Simulation summary

crystal  space group  functional  result
VMnZn3N4  P1  DFT-r2SCAN  density 5.37 g/cm³; energy above competing phases 128 meV/atom; cohesive energy 3.90 eV/atom; states at Fermi level 0.28 per eV per atom
VCaO2  Fd-3m  DFT-r2SCAN  density 4.45 g/cm³; energy above competing phases 40 meV/atom; cohesive energy 5.82 eV/atom
AlAgGe2As4  I-4  DFT-r2SCAN  density 5.12 g/cm³; cohesive energy 3.34 eV/atom
FeHfSi2  Immm  DFT-r2SCAN  density 8.64 g/cm³; energy above competing phases 2 meV/atom; cohesive energy 5.67 eV/atom; states at Fermi level 0.41 per eV per atom